Computed values

Within r²SCAN shifted to the HSE06 gap, monoclinic Gd2MoO6 is found to have a refractive index along the b axis at 589 nm of 2.17, a refractive index nc at 589 nm of 2.23 and a refractive index n at 589 nm for polarisation normal to (100) of 2.27.
Mg16Al12Ge (No. 8) was studied in DFT (r2SCAN), where its resistivity–mean free path product along the worst axis equals 23.4 ×10⁻¹⁶ Ω m².
NaLi2USe4 (I4/mmm) was studied in DFT (r2SCAN), where its net magnetization equals 0.00 Bohr magnetons per atom.
RbLiErCl5 (C2/c) was studied in r²SCAN+rVV10 shifted to the HSE06 gap (remark: 4f levels left out), where its lowest photon energy with direct absorption coefficient α_dir ≥ 1 μm⁻¹ equals 6.65 eV, its calculated energy difference ΔE (absorption onset minus band gap) equals 0.21 eV, its lowest photon energy with direct absorption coefficient α_dir ≥ 10 μm⁻¹ equals 6.86 eV, its coefficient of direct absorption for 589 nm light equals 0.00 per μm and its theoretical maximum power conversion efficiency of a 0.5 μm thick solar cell from direct absorption equals 0.0 %.
Within DFT (r2SCAN), Ru5Si3 (No. 8) is found to have a Fermi-level DOS projected onto Ru 4d orbitals (per eV per Ru atom) of 0.80 and a Fermi-level DOS projected onto Si 3p orbitals (per eV per Si atom) of 0.10.
Within DFT (r2SCAN), Cu7ZnAl4 (No. 2) is found to have an absorption cross section per unit volume of a small sphere in water from 400 to 700 nm of 13 μm²/μm³ and an absorption cross section per unit volume of a small sphere in water from 700 to 1350 nm of 4.9 μm²/μm³.
Eu2Mn5Al12 (No. 166) was studied in DFT (r2SCAN), where its Drude plasma frequency equals 1.89 eV, its root-mean-square Fermi velocity equals 2.23 ×10⁵ m/s, its ρλ equals 35.0 ×10⁻¹⁶ Ω m², its minimum plasma energy ħω_p equals 1.81 eV, its max. plasma freq. equals 2.05 eV and its ρ0λ along the best axis equals 33.7 ×10⁻¹⁶ Ω m².
Within DFT (r2SCAN), ZrRhZn (P-62m) is found to have an average Zr Bader charge of 1.60 e, an average Rh Bader charge of -1.46 e and an average Zn Bader charge of -0.15 e.
Y2Ir3Ge (No. 194) was studied in DFT (r2SCAN), where its average Y Bader charge equals 1.67 e, its average Ir Bader charge equals -1.17 e and its average Ge Bader charge equals 0.16 e.
Within DFT (r2SCAN), Ni5Rh4 (No. 139) is found to have an unscreened Drude plasma frequency ħω_p of 5.39 eV, a minimum unscreened plasma energy over polarizations of 5.19 eV, a first (lowest) plasmon energy of 22.96 eV, a negative of the ratio of the real to the imaginary part of the permittivity at 633 nm of 0.57, a solar absorptance αs (opaque) of 25 % and a visible light transmittance of a 10 nm film of 14 %.
Within r²SCAN+rVV10, SnSe (No. 11) is found to have a formation enthalpy of -0.46 eV/atom. Experiment gives SnSe (Pnma) a formation enthalpy of -21.7 kcal/mol (298 K, hot-zone calorimetry).
Within DFT (r2SCAN), CuMnIrS4 (No. 74) is found to have a Fermi-level DOS projected onto Cu 3d orbitals (per eV per Cu atom) of 0.17, a Fermi-level DOS projected onto Mn 3d orbitals (per eV per Mn atom) of 0.20, a Fermi-level DOS projected onto Ir 5d orbitals (per eV per Ir atom) of 0.28 and a Fermi-level DOS projected onto S 3p orbitals (per eV per S atom) of 0.17.
Within DFT (r2SCAN), CaPdZnSi2 (No. 119) is found to have an average volume per atom of 17.3 Å3/atom.
C13H21Cl2Ir (No. 2) was studied in r²SCAN+SOC, where its r2SCAN gap with SOC equals 2.64 eV.
Within r²SCAN+rVV10, C10H8AgN2O10V4 (No. 2) is found to have a Fermi-level DOS projected onto Ag 4d orbitals (per eV per Ag atom) of 0.001, a Fermi-level DOS projected onto V 3d orbitals (per eV per V atom) of 0.48, a Fermi-level DOS projected onto C 2p orbitals (per eV per C atom) of 0.00, a Fermi-level DOS projected onto O 2p orbitals (per eV per O atom) of 0.030, a Fermi-level DOS projected onto N 2p orbitals (per eV per N atom) of 0.00 and a Fermi-level DOS projected onto H 1s orbitals (per eV per H atom) of 0.00.
SnV2Br6 (No. 12) was studied in hybrid DFT (HSE06), where its largest magnitude of the magnetisation integrated over one V-centred atomic sphere equals 2.60 Bohr magnetons.